First-principles data

Compound  Space group  System  Method  Result  expt.
C1 Ga1 Ge1 N1  No. 156  -  DFT-r2SCAN  density ρ 5.97 g/cm3; energy relative to competing phases 219 meV per atom; cohesive energy per atom 4.87 eV/atom  -
Ba2SrC6F5  P3m1  -  r2SCAN, from the optical spectrum  intraband plasma frequency 3.32 eV  -
O1 Si3 Y1  No. 164  -  DFT-r2SCAN  volume per atom 18.4 A^3/atom  -
3C-SiC  -  -  a model fitted to full electron-phonon transport (PBEsol, on bands fitted to HSE06's)  highest direction-averaged electron power factor (PF), modelled by a fit to full matrix elements 130 μW/(cm K²)  -
Co2 Ga3 Mn1  No. 123  -  DFT-r2SCAN  imaginary part of the interband dielectric function averaged over 800–2500 nm 35.0; spectrally averaged (700–1350 nm) volume-normalised absorption of a small nanosphere in water 6.2 μm² per μm³; spectrally averaged (400–700 nm) volume-normalised absorption of a small nanosphere in water 16.9 μm² per μm³  -
CuZn2AlTe4  I-4  -  DFT-r2SCAN  clamped-ion permittivity ε_∞ computed with the r2SCAN functional 8.20  -
Br1 O1 Sc1  No. 59  -  r2SCAN+rVV10  modulus of rigidity 26 GPa; E 63 GPa  -
Ca3WO6  P21/c  (001) surface  DFT-r2SCAN  surface formation energy 1.14 J m⁻²  -
Ge4 Si1 Te5  No. 160  -  r2SCAN+rVV10  density ρ 5.96 g/cm3; energy relative to competing phases 86 meV per atom; cohesive energy per atom 3.34 eV/atom  -
Cu2 K4 O3  No. 15  -  r2SCAN+U  net magnetization 0.00 μB/atom  -
Cd5 S1 Se4  No. 156  -  r2SCAN's bands fitted to HSE06's (with spin-orbit coupling)  HSE06 band gap of the underlying bands, including spin–orbit coupling 1.45 eV  -
bixbyite In2O3  -  -  DFT-HSE06  formation energy per atom -1.63 eV/atom  formation enthalpy = -930.9 kJ/mol (298 K)